{"compound": "Sr₃Hf₂O₇(110) surface", "space_group": "#68", "system": "terminated by O (out of SrO₂), with SrO (out of SrO₂) and HfO beneath", "method": "r²SCAN", "γ_surf [J/m^2]": 1.36}
{"compound": "GdPd₂Si(100) surface", "space_group": "#62", "system": "Gd-terminated, with Si beneath", "method": "r²SCAN", "γ_surf [J/m^2]": 1.51}
{"compound": "SrB6", "space_group": "Pm-3m", "system": "(111) surface, ending in 3 B over Sr", "method": "r²SCAN", "γ_surf [J/m^2]": 2.09}
{"compound": "Mg₂TiO₂(BO₃)", "space_group": "#55", "system": "(100) facet, terminated by half a plane of Mg, with 2 O, O, 2 O, B, Ti, Ti, B, 2 O, O, 2 O, 4 Mg and 2 O beneath", "method": "r2SCAN+U", "γ_surf [J/m^2]": 2.01}
{"compound": "PbFCl-type barium fluoride chloride(001) surface", "system": "Cl-terminated, with Ba beneath", "method": "r²SCAN", "γ_surf [J/m^2]": 0.24}
{"compound": "C16H20CoN14S2", "space_group": "P-1", "system": "(010) surface, ending in H (out of 3 H) over 2 H (out of H2N2), C (out of CH), C, H (out of CH), 2 N (out of H2N2), 2 H (out of 3 H) and CHN", "method": "r2SCAN+rVV10", "γ_surf [J/m^2]": 0.17}
{"compound": "P2S7", "space_group": "P21/c", "system": "(110) surface, ending in S (out of PS) over S, S, P (out of PS) and S", "method": "r2SCAN+rVV10", "γ_surf [J/m^2]": 0.15}
{"compound": "TaV2C", "space_group": "Cmcm", "system": "(100) surface, ending in TaV2C over TaV2C", "method": "r²SCAN", "γ_surf [J/m^2]": 3.26}
{"compound": "Sc₂TiO₅(100) surface", "space_group": "#36", "system": "Sc₂TiO₅-terminated, with Sc₂TiO₅ beneath", "method": "r²SCAN", "γ_surf [J/m^2]": 1.00}
{"compound": "Na₂ZnV₂O₇(100) surface", "space_group": "#113", "system": "NaO-terminated, with VO beneath", "method": "r²SCAN", "γ_surf [J/m^2]": 0.66}
{"compound": "lithium dihydrogen arsenate(010) surface", "space_group": "#33", "system": "Li-terminated, with 2 O beneath", "method": "r²SCAN", "γ_surf [J/m^2]": 0.42}
{"compound": "HfPd", "space_group": "Pm-3m", "system": "(100) surface, ending in half a plane of Pd over Hf", "method": "r²SCAN", "γ_surf [J/m^2]": 1.77}
{"compound": "LaMnN₂(101) surface", "space_group": "#59", "system": "La-terminated, with MnN beneath", "method": "r²SCAN", "remark": "The ionisation energy lies outside the usual range, so it may be wrong", "γ_surf [J/m^2]": 1.21}
{"compound": "GaAlSb2", "space_group": "I-42d", "system": "(110) surface, ending in GaAlSb2 over GaAlSb2", "method": "r2SCAN+rVV10", "γ_surf [J/m^2]": 0.73}
{"compound": "Dy₂Cu(SO₄)₂(TeO₃)₂(010) surface", "space_group": "#2", "system": "O-terminated, with O and Te beneath", "method": "r²SCAN", "γ_surf [J/m^2]": 0.36}
{"compound": "Dy₂Co(SO₄)₂(TeO₃)₂(001) surface", "space_group": "#2", "system": "Dy-terminated, with O beneath", "method": "r2SCAN+U", "γ_surf [J/m^2]": 0.83}
{"compound": "double perovskite La₂NiRuO₆(111) surface", "system": "terminated by 4 O, with O beneath", "method": "r²SCAN", "γ_surf [J/m^2]": 1.31}
{"compound": "GdPtP(0001) surface", "space_group": "#187", "system": "terminated by half a plane of Gd, with PtP beneath", "method": "r²SCAN", "γ_surf [J/m^2]": 1.63}
{"compound": "CaAl2Si2-type BaCd2As2", "space_group": "P-3m1", "system": "(10-12) surface, ending in As over Cd", "method": "r2SCAN+rVV10", "γ_surf [J/m^2]": 0.71}
{"compound": "TiRhPtIn(001) surface", "space_group": "#119", "system": "terminated by half a plane of RhPt, with TiIn beneath", "method": "r²SCAN", "γ_surf [J/m^2]": 1.89}
{"compound": "ScMoF6", "space_group": "Fm-3m", "system": "(110) surface, ending in half a plane of F over ScMoF2", "method": "r2SCAN+U", "γ_surf [J/m^2]": 0.92}
{"compound": "BiAsO4", "space_group": "P21/c", "system": "(001) surface, ending in O over 2 O", "method": "r²SCAN", "γ_surf [J/m^2]": 0.47}
{"compound": "MgTaN₂(100) surface", "space_group": "#141", "system": "MgTaN₂-terminated, with MgTaN₂ beneath", "method": "r²SCAN", "γ_surf [J/m^2]": 1.47}
{"compound": "K₄ZnBi₂(110) surface", "space_group": "#20", "system": "terminated by half a plane of K, with K beneath", "method": "r2SCAN+rVV10", "γ_surf [J/m^2]": 0.30}
{"compound": "Zn₅TeSe₄(100) surface", "space_group": "#119", "system": "Zn₅TeSe₄-terminated, with Zn₅TeSe₄ beneath", "method": "r²SCAN", "γ_surf [J/m^2]": 0.39}
{"compound": "Ru₃Al₂B₂(010) surface", "space_group": "#65", "system": "B-terminated, with Ru beneath", "method": "r²SCAN", "γ_surf [J/m^2]": 2.08}
{"compound": "SrCu₂O₃(111) surface", "space_group": "#65", "system": "O-terminated, with Cu beneath", "method": "r²SCAN", "γ_surf [J/m^2]": 0.86}
{"compound": "UTcC₂(100) surface", "space_group": "#62", "system": "UTc-terminated, with C beneath", "method": "r²SCAN", "γ_surf [J/m^2]": 2.89}
{"compound": "LuCuO₂(10-11) surface", "space_group": "#194", "system": "terminated by half a plane of Lu, with O beneath", "method": "r²SCAN", "γ_surf [J/m^2]": 1.25}
{"compound": "tellurium dioxide(100) surface", "space_group": "#15", "system": "O-terminated, with Te beneath", "method": "r2SCAN+rVV10", "γ_surf [J/m^2]": 0.41}
{"compound": "GdAu(110) surface", "space_group": "#63", "system": "Au-terminated, with Gd beneath", "method": "r²SCAN", "γ_surf [J/m^2]": 1.13}
{"compound": "Ni₂AuSn₄(01-12) surface", "space_group": "#166", "system": "Sn-terminated, with NiSn beneath", "method": "r²SCAN", "γ_surf [J/m^2]": 1.03}